Calculations on monoclinic calcium metavanadate [P2/c] with r²SCAN+U yield a mean atomic volume of 15.0 Å³/atom. Calculations on orthorhombic Ca3Al2Sb4 (calcium aluminum antimonide) [Pnnm] with DFT (r2SCAN) yield a mean atomic volume of 29.3 Å³/atom. Calculations on orthorhombic Na2SnCl4 (sodium tin chloride) [Fmm2] with r²SCAN+rVV10 yield a mean atomic volume of 26.0 Å³/atom. With DFT (r2SCAN), we obtain for orthorhombic Sc2RuB2 (scandium ruthenium boride) [Cmmm] a mean atomic volume of 12.7 Å³/atom.